Calculated properties

HSE gives the (001) surface of BaSe3 in Cmcm (8.8 Å film) an electron affinity (EA) of 3.35 eV.

GGA-PBEsol predicts that the La-Cr-Al compound La2CrAl3 in #194 has an atomic volume of 21.3 A^3/atom.

BEEF-vdW gives CuSr2O2ClI in #107 a N(E) within ~0.2 eV of EF of 0.129 states/eV per atom.

r²SCAN predicts that tungsten indium oxide (WInO4) in #65 has a N(E) within ~0.2 eV of EF of 0.182 states/eV per atom.

GGA-PBEsol gives the V-Cr compound V5Cr in #65 a calculated Eg of 0.00 eV.

r²SCAN gives Sb-site Ge (Ge_Sb) in a sheet of Bi2Sb2Ga2Te9 (1 in 4) an energy of substitution of 0.82 eV.

vdW-DF-C09 predicts that rhodium nickel silicide (Rh4NiSi2) in #166 has a N(E) within ~0.2 eV of EF of 0.768 states/eV per atom.

r2SCAN+rVV10 gives Ga-site Mg (Mg_Ga) in scandium zinc gallium oxide (ScZnGaO4) in #74 (1 in 4) an energy of substitution of 0.49 eV.

DD-r2SCANH predicts that MgInF5 in C2/c has a calculated widest DOS gap near the Fermi level EF of 10.93 eV and a calculated E_LUMO − E_HOMO of 10.93 eV.

PET-OMat-S (machine-learned potential) predicts that neutral Ar at an interstitial site (Ar_i) in silver thallium tin fluoride (AgTlSnF6) in #149 (27-atom cell, from the pure elements) has a defect formation enthalpy ΔHf of 0.55 eV.

GAM gives Hf substituting for Ir in Mo3Ir in Pm-3n (1 in 8) a N(E) within ~0.4 eV of EF of 1.046 states/eV per atom.

HSE predicts that Ga-site Rh (Rh_Ga) in wurtzite gallium monoarsenide in #186 (1 in 24) has a calculated widest DOS gap near the Fermi level EF of 0.617 eV and a calculated E_LUMO − E_HOMO of 0.617 eV. When undoped GaAs (phase not stated) is measured, the band gap is 1.43 eV (E0 gap).

PBEsol+DMFT predicts that La3Fe2N3P2 in I4/mmm has a maximum dynamically screened moment of a d shell in the paramagnetic state of 0.187 μ_B, a largest equal-time local magnetic moment of any d shell of 1.628 μ_B and a quasiparticle mass enhancement factor m*/mb of 1.245.

BEEF-vdW gives the Ca-Zn-In-Ga compound Ca3Zn9In2Ga in #42 (remark: doubtful: it includes the strain energy of another functional's geometry) a formation energy from the elements of -0.21 eV per atom.

LDA gives In7P2As2Sb3 in R3m a calculated E_LUMO − E_HOMO of 0.000 eV.

r2SCAN+SOC gives the (11-20) facet of barium lanthanum palladium phosphide (BaLaPd2P2) in #164 (10.5 Å film) a N(E) within ~0.2 eV of EF of 0.459 states/eV per atom.

GGA-PBEsol gives hexagonal iron monogermanide in #191 a total spin magnetic moment of the cell of 22.34 μ_B and a largest atomic spin magnetic moment of 1.328 μ_B. When FeGe (P6/mmm) is measured, the ordered moment is 1.67 μB (hexagonal, for Fe, 4.2 K).

r2SCAN+D3(BJ)+SOC predicts that SnSc4C2Se in #187 has a calculated Eg of 0.00 eV.

HISS gives the (100) facet of germanium(II) telluride in #83 (11.1 Å film) a calculated lowest direct bandgap of 1.272 eV.

GGA-PBEsol predicts that the (001) surface of BaTiO3 in P21/m (18.9 Å film) has an electron affinity (EA) of 1.58 eV. In the lab, BaTiO3 (phase not stated) shows an electron affinity of 3.82 eV (conduction band minimum relative to vacuum).

GGA-PBEsol predicts that gold indium antimonide (Au4InSb) in #216 has a calculated Eg of 0.00 eV.

GGA-PBEsol predicts that a slab cut parallel to the (110) plane of W-Mo-Pt compound WMoPt4 (about 8 Å thick, with Fe for the outermost Mo) has a work function of 5.15 eV.

GGA-PBEsol predicts that the (100) facet of Ir-Pt compound Ir8Pt in #139 (16.3 Å film) has an E_surf of 3.35 J m⁻².

HSE gives beryllium zinc telluride (BeZn2Te3) in #156 an atomic volume of 26.7 A^3/atom.